{"formula": "aqueous-phase conversion of [Ru(H2O)6]³⁺ to [Ru(S2O3)(H2O)5]⁺ by uptake of S2O3²⁻ and loss of H2O", "case": "ligand, in any protonation state: thiosulfate", "xc": "ωB97M-V/SMD//B3LYP-D4 with no outer waters", "remark": "this method missed its lab check; the method's mean absolute error on like measurements is 8.1 log units", "log stability constant (log₁₀ K) at 25 °C": 27.6, "standard molar Gibbs energy of reaction at 25 °C [kJ mol⁻¹]": -157.3}
{"formula": "the aqueous equilibrium [Ru(H2O)6]³⁺ + P2O7⁴⁻ ⇌ [Ru(P2O7)(H2O)4]⁻ + 2 H2O", "case": "ligand, in any protonation state: pyrophosphate", "xc": "ωB97M-V/SMD//B3LYP-D4 with no outer waters", "remark": "this method missed its lab check; the method's mean absolute error on like measurements is 8.1 log units", "log stability constant (log₁₀ K) at 25 °C": 48.9, "standard molar Gibbs energy of reaction at 25 °C [kJ mol⁻¹]": -279.0}
{"formula": "the aqueous equilibrium [GaCl3(H2O)] + Cl⁻ ⇌ [GaCl4]⁻ + H2O", "xc": "PBE0-D3(BJ)/SMD//B3LYP-D4 with no outer waters", "remark": "the same calculation in ωB97M-V/SMD missed its lab check; the method's mean absolute error on like measurements is 8.8 log units", "log stability constant (log₁₀ K) at 25 °C": 13.2}
{"formula": "aqueous complex-formation reaction Cu(H2O)4⁺ + C3H3N2⁻ = Cu(C3H4N2)(OH)⁰ + 3 H2O", "case": "ligand, in any protonation state: imidazole", "xc": "ωB97M-V/SMD//B3LYP-D4 with 12 explicit outer waters plus a DLPNO-CCSD(T) correction found without them", "remark": "the same calculation in ωB97M-V/SMD missed its lab check; the method's mean absolute error on like measurements is 2.3 log units", "log stability constant (log₁₀ K) at 25 °C": 16.6}
{"formula": "aqueous complex-formation reaction Zn(C2H4NO2)(H2O)4⁺ + C2H4NO2⁻ = Zn(C2H4NO2)2(H2O)2⁰ + 2 H2O", "case": "ligand, in any protonation state: glycinate", "xc": "DLPNO-CCSD(T)/CBS//B3LYP-D4 plus ωB97M-V/SMD solvation with no outer waters", "remark": "the same calculation in ωB97M-V/SMD missed its lab check; the method's mean absolute error on like measurements is 9.5 log units", "log stability constant (log₁₀ K) at 25 °C": 11.7}
{"formula": "the aqueous equilibrium [Ga(NO3)(H2O)5]²⁺ + NO3⁻ ⇌ [Ga(NO3)2(H2O)4]⁺ + H2O", "case": "ligand, in any protonation state: nitrate", "xc": "ωB97M-V/C-PCM//B3LYP-D4 with no outer waters", "remark": "the same calculation in ωB97M-V/SMD missed its lab check", "log stability constant (log₁₀ K) at 25 °C": 6.3}
{"formula": "complexation reaction [Fe(H2O)6]³⁺ + C4H4O6²⁻ = [Fe(C4H4O6)(H2O)4]⁺ + 2 H2O in water", "case": "ligand, in any protonation state: L-tartrate", "xc": "PBE0-D3(BJ)/SMD//B3LYP-D4 with 12 explicit outer waters", "remark": "the same calculation in ωB97M-V/SMD missed its lab check; the method's mean absolute error on like measurements is 2.2 log units", "log stability constant (log₁₀ K) at 25 °C": 9.9}
{"formula": "reaction [Au(H2O)2]⁺ + NH2OH ⇌ [Au(NH2OH)(H2O)]⁺ + H2O in aqueous solution", "case": "ligand, in any protonation state: hydroxylamine", "xc": "ωB97M-V/SMD//B3LYP-D4 with no outer waters", "remark": "this method missed its lab check; the method's mean absolute error on like measurements is 8.1 log units", "log stability constant (log₁₀ K) at 25 °C": 10.1, "standard molar Gibbs energy of reaction at 25 °C [kJ mol⁻¹]": -57.6}
{"formula": "formation of [La(NO3)(H2O)7]²⁺ and 2 H2O from [La(H2O)9]³⁺ and NO3⁻ in aqueous solution", "case": "ligand, in any protonation state: nitrate", "xc": "r²SCAN-D4/SMD//B3LYP-D4 with 12 explicit outer waters", "remark": "the same calculation in ωB97M-V/SMD missed its lab check; the method's mean absolute error on like measurements is 1.9 log units", "log stability constant (log₁₀ K) at 25 °C": 3.1}
{"formula": "formation of [Al(C3H6NO3)(H2O)4]²⁺ and 2 H2O from [Al(H2O)6]³⁺ and C3H6NO3⁻ in aqueous solution", "case": "ligand, in any protonation state: L-serinate", "xc": "ωB97M-V/SMD//B3LYP-D4 with 12 explicit outer waters plus a DLPNO-CCSD(T) correction found without them", "remark": "the same calculation in ωB97M-V/SMD missed its lab check; the method's mean absolute error on like measurements is 2.3 log units", "log stability constant (log₁₀ K) at 25 °C": 7.4}
{"formula": "aqueous equilibrium [Zn(SO4)(H2O)5] + SO4²⁻ ⇌ [Zn(SO4)2(H2O)4]²⁻ + H2O", "case": "ligand, in any protonation state: sulfate", "xc": "ωB97M-V/SMD//B3LYP-D4 with 12 explicit outer waters", "remark": "this method missed its lab check; the method's mean absolute error on like measurements is 1.8 log units", "log stability constant (log₁₀ K) at 25 °C": 1.5, "standard molar Gibbs energy of reaction at 25 °C [kJ mol⁻¹]": -8.8}
{"formula": "[Pt(NH3)3(H2O)]^2+ + NH3 <=> [Pt(NH3)4]^2+ + H2O (aqueous)", "xc": "PBE0-D3(BJ)/SMD//B3LYP-D4 with 12 explicit outer waters", "remark": "the same calculation in ωB97M-V/SMD missed its lab check; the method's mean absolute error on like measurements is 2.2 log units", "log stability constant (log₁₀ K) at 25 °C": 10.6}
{"formula": "[Fe(H2O)6]^3+ + C2F3O2^- <=> [Fe(C2F3O2)(H2O)5]^2+ + H2O (aqueous)", "case": "ligand, in any protonation state: trifluoroacetate", "xc": "r²SCAN-D4/SMD//B3LYP-D4 with no outer waters", "remark": "the same calculation in ωB97M-V/SMD missed its lab check; the method's mean absolute error on like measurements is 8.8 log units", "log stability constant (log₁₀ K) at 25 °C": 8.5}
{"formula": "the aqueous equilibrium [AlF(H2O)5]²⁺ + F⁻ ⇌ [AlF2(H2O)4]⁺ + H2O", "xc": "r²SCAN-D4/SMD//B3LYP-D4 with no outer waters", "remark": "the same calculation in ωB97M-V/SMD missed its lab check; the method's mean absolute error on like measurements is 8.8 log units", "log stability constant (log₁₀ K) at 25 °C": 24.8}
{"formula": "the aqueous equilibrium [Co(H2O)6]³⁺ + CH2N5⁻ ⇌ [Co(CH2N5)(H2O)5]²⁺ + H2O", "case": "ligand, in any protonation state: 5-aminotetrazolate", "xc": "r²SCAN-D4/SMD//B3LYP-D4 with no outer waters", "remark": "the same calculation in ωB97M-V/SMD missed its lab check; the method's mean absolute error on like measurements is 8.8 log units; a ligand is largely a radical, so the oxidation state is only formal", "log stability constant (log₁₀ K) at 25 °C": 18.5}
{"formula": "binding of C6H4O2²⁻ to [Co(C6H4O2)(H2O)4] in water to give [Co(C6H4O2)2]²⁻ and 4 H2O", "case": "ligand, in any protonation state: catecholate", "xc": "ωB97M-V/SMD//B3LYP-D4 with no outer waters", "remark": "this method missed its lab check; the method's mean absolute error on like measurements is 8.1 log units", "log stability constant (log₁₀ K) at 25 °C": 21.2, "standard molar Gibbs energy of reaction at 25 °C [kJ mol⁻¹]": -121.0}